Q: What does LDA give for trigonal Ge1 Si1 Sn1 (P3̄m1, #164)?
A: The wavenumber of the lowest-lying optical phonon at the Brillouin zone centre (negative if imaginary) is 40.20 cm-1.

Task: estimate the PBEsol result for monoclinic Ag5 Sn1 (C2, #5).
Answer: wavenumber of the lowest-lying optical phonon at the Brillouin zone centre (negative if imaginary) 69.73 cm-1